kyawthuite (bismuth antimonate) [C2/c] by r2SCAN+rVV10 -> net magnetization 0.00 μB per atom
La2C2Te [C2/m] by r2SCAN -> formation energy -1.00 eV per atom
Sr3YGaO6 (strontium yttrium gallium oxide) [R-3c] by r2SCAN -> volume 14.2 Å3/atom
molybdenum dichloride dioxide (MoO2Cl2) [Fmm2] by r2SCAN -> volume 22.0 Å3/atom
Rb3W2Co4As6 (rubidium tungsten cobalt arsenide) [I4/mmm], (001) facet by r2SCAN -> surface energy γ 0.38 J/m2
SnSe doped to 10^19 cm⁻³ with lithium, grown at 450 °C in 10^−2.5 bar of hydrogen with the anion chemical potential a fraction 1 of the way from the anion-poor to the anion-rich limit, and subsequently annealed at 275 °C by VASP (PBEsol with hybrid band edges) -> decimal logarithm of the hole number density per cubic centimetre 19.09, base-10 logarithm of the compensating charge per cubic centimeter 14.52, log₁₀ of the solute saturation concentration in cm⁻³ 19.62, dopant chemical potential relative to saturation -0.173 eV
CsLa2H2S2 [R-3m] by r2SCAN -> formation energy -1.53 eV per atom
Mg-Ru-Sn compound MgRu2Sn [Fm-3m] by r2SCAN -> formation energy -0.12 eV per atom